According to r²SCAN+rVV10, C<sub>12</sub>H<sub>16</sub>Br<sub>4</sub>CuN<sub>2</sub> (P-1, #2) has a number of electrons in occupied 2p states per N atom of 3.4, an occupied N 2p band centre relative to the VBM of -7.42 eV, a number of electrons in occupied 1s states per H atom of 0.6, an occupied H 1s band centre relative to the VBM of -6.18 eV, a number of electrons in occupied 3d states per Cu atom of 9.4 and an occupied Cu 3d band centre relative to the VBM of -1.92 eV. At the r2SCAN meta-GGA level, ZrPd<sub>2</sub>Ag (Pmmn, #59) shows a number of electrons in occupied 4d states per Zr atom of 2.9, an occupied Zr 4d band centre relative to E<sub>F</sub> of -2.68 eV, a number of electrons in occupied 4d states per Pd atom of 9.3, an occupied Pd 4d band centre relative to E<sub>F</sub> of -3.23 eV, a number of electrons in occupied 4d states per Ag atom of 9.7 and an occupied Ag 4d band centre relative to E<sub>F</sub> of -5.30 eV. According to r²SCAN+U, CsNiPO4·6H2O (F-43m) has a number of electrons in occupied 3p states per P atom of 1.1, an occupied P 3p band centre relative to the VBM of -4.40 eV, a number of electrons in occupied 2p states per O atom of 5.1 and an occupied O 2p band centre relative to the VBM of -3.11 eV. At the r2SCAN meta-GGA level, Ba<sub>3</sub>SrY<sub>2</sub>Sb<sub>2</sub>O<sub>12</sub> (R3, #146) shows a number of electrons in occupied 5p states per Sb atom of 1.1, an occupied Sb 5p band centre relative to the VBM of -3.96 eV, a number of electrons in occupied 2p states per O atom of 5.1 and an occupied O 2p band centre relative to the VBM of -1.61 eV. According to r2SCAN meta-GGA, Zr2CuAl (P4/mmm) has a number of electrons in occupied 4d states per Zr atom of 3.2, an occupied Zr 4d band centre relative to E<sub>F</sub> of -1.88 eV, a number of electrons in occupied 3d states per Cu atom of 9.6, an occupied Cu 3d band centre relative to E<sub>F</sub> of -3.39 eV, a number of electrons in occupied 3p states per Al atom of 2.3 and an occupied Al 3p band centre relative to E<sub>F</sub> of -2.69 eV. At the r2SCAN meta-GGA level, BaTi<sub>2</sub>O<sub>5</sub> (C2, #5) shows a number of electrons in occupied 5p states per Ba atom of 5.9, an occupied Ba 5p band centre relative to the VBM of -10.25 eV, a number of electrons in occupied 3d states per Ti atom of 2.0, an occupied Ti 3d band centre relative to the VBM of -3.09 eV, a number of electrons in occupied 2p states per O atom of 5.0 and an occupied O 2p band centre relative to the VBM of -2.29 eV. According to r2SCAN meta-GGA, V<sub>4</sub>CAs<sub>2</sub> (Pbam, #55) has a number of electrons in occupied 4p states per As atom of 3.7 and an occupied As 4p band centre relative to E<sub>F</sub> of -4.55 eV. At the r2SCAN meta-GGA level, Y<sub>6</sub>C<sub>2</sub>Te<sub>3</sub>Se (C2/m, #12) shows a number of electrons in occupied 4d states per Y atom of 2.0, a number of electrons in occupied 2p states per C atom of 3.4, an occupied C 2p band centre relative to E<sub>F</sub> of -2.13 eV, a number of electrons in occupied 5s states per Te atom of 1.6, an occupied Te 5s band centre relative to E<sub>F</sub> of -12.02 eV and a number of electrons in occupied 5p states per Te atom of 4.6. According to r²SCAN+rVV10, CsBaSb (P6<sub>3</sub>/mmc, #194) has a number of electrons in occupied 5p states per Sb atom of 4.9 and an occupied Sb 5p band centre relative to the VBM of -1.25 eV. According to r²SCAN+rVV10, CsYHgI<sub>6</sub> (C2, #5) has a number of electrons in occupied 5p states per Cs atom of 6.0, an occupied Cs 5p band centre relative to the VBM of -7.35 eV, a number of electrons in occupied 4d states per Y atom of 1.8, a number of electrons in occupied 5d states per Hg atom of 10, an occupied Hg 5d band centre relative to the VBM of -6.04 eV and a number of electrons in occupied 5p states per I atom of 5.4. According to r2SCAN meta-GGA, CaLaAuSn (F-43m, #216) has a number of electrons in occupied 5s states per Sn atom of 1.5, an occupied Sn 5s band centre relative to E<sub>F</sub> of -7.31 eV, a number of electrons in occupied 5p states per Sn atom of 3.4 and an occupied Sn 5p band centre relative to E<sub>F</sub> of -1.78 eV. At the r2SCAN meta-GGA level, Pd<sub>6</sub>Pt<sub>2</sub>Sb (Immm, #71) shows a number of electrons in occupied 5p states per Sb atom of 3.0 and an occupied Sb 5p band centre relative to E<sub>F</sub> of -4.78 eV. At the r2SCAN meta-GGA level, CsKTcF<sub>6</sub> (P-31c, #163) shows a number of electrons in occupied 2p states per F atom of 5.6 and an occupied F 2p band centre relative to the VBM of -3.90 eV. According to r2SCAN meta-GGA, LaMg3Ir (P21/m) has a number of electrons in occupied 5d states per La atom of 2.7, an occupied La 5d band centre relative to E<sub>F</sub> of -2.31 eV, a number of electrons in occupied 4f states per La atom of 0.2, an occupied La 4f band centre relative to E<sub>F</sub> of -1.75 eV, a number of electrons in occupied 5d states per Ir atom of 8.3 and an occupied Ir 5d band centre relative to E<sub>F</sub> of -2.42 eV. At the r2SCAN meta-GGA level, SrIrPdGe<sub>2</sub> (I-4m2, #119) shows a number of electrons in occupied 5d states per Ir atom of 8.2, an occupied Ir 5d band centre relative to E<sub>F</sub> of -3.06 eV, a number of electrons in occupied 4d states per Pd atom of 9.3, an occupied Pd 4d band centre relative to E<sub>F</sub> of -3.93 eV, a number of electrons in occupied 4s states per Ge atom of 1.5 and an occupied Ge 4s band centre relative to E<sub>F</sub> of -9.22 eV. According to r²SCAN+U+rVV10, MnGe<sub>2</sub>Cl<sub>6</sub> (C2/m, #12) has a number of electrons in occupied 3d states per Mn atom of 5.2, an occupied Mn 3d band centre relative to the VBM of -2.99 eV, a number of electrons in occupied 4s states per Ge atom of 1.9, an occupied Ge 4s band centre relative to the VBM of -5.58 eV, a number of electrons in occupied 4p states per Ge atom of 1.5 and a number of electrons in occupied 3p states per Cl atom of 5.4.